* vacuum-separated Hf$_{0.5}$Zr$_{0.5}$O$_2$ (101) slab containing 8 cation planes and constructed from the non-centrosymmetric orthorhombic structure (space group Pca2_1), polar axis c, Hf and Zr in alternate planes, at -3% biaxial strain, bare, faces named by its polarization as cut: r2SCAN+rVV10 (remark: not checked against measurements; the film left that phase as it relaxed, and what it became depends on the search) surface excess stress per side of the slab, parallel to the 4.89 Å cell axis (negative if compressive) 0.37 N/m, excess stress per surface transverse to the 4.89 Å cell edge (positive values tensile) 15.31 N/m, excess shear stress per face along the 4.89 Å cell edge (absolute value) 0.14 N/m